Calculated properties

The initial uptake of tetrakis(dimethylamido)titanium with no inhibitor on pristine Ru(0001) compared to a-SiO₂ with a surface OH density of 4.1 per nm² (precursor at 10 Pa) was studied in transition-state theory on r²SCAN+rVV10 (no better than guessing on published processes) (remark: this method missed its lab check on sticking probabilities; first steps on ideal surfaces, not a film's selectivity; one patch of a glass that a learned potential made; the slab has a lower form; this approach missed its lab check on selectivity; uptake on Ru(0001) may be too high; uptake on SiO2 may be too high), where its log10 of the uptake selectivity for Ru(0001) over SiO₂ (ratio of rates) at 150 °C equals 0.0, its log10 of the uptake selectivity for Ru(0001) over SiO₂ (ratio of rates) at 250 °C equals 0.0 and its log10 of the uptake selectivity for Ru(0001) over SiO₂ (ratio of rates) at 350 °C equals 0.6.